rev-vdW-DF2 predicts that an ordered monolayer of the phosphonic acid C2H7O3P (R-PO(OH)2 → RPO3H* + H*, R = ethyl, H* on a surface anion) on clean (10-10) facet of AlN (4.32 × 10¹⁴ molecules/cm², 2 per cell) (remark: this kind of calculation missed its lab check; protons moved, so the layer isn't quite the equation's product; the molecules pull a cation off the surface, and may etch it) has a monolayer thickness (from the uncoated surface's top atom to the molecules', not counting H) of 4.9 Å. r2SCAN with HSE06 band edges predicts that a K dopant on a Hf site in ordered Hf0.5Zr0.5O2 in No. 2 (alloy with an ordered atomic arrangement) (remark: a charge may not be stable; a further charge may be stable) has a highest stable charge of 1 e.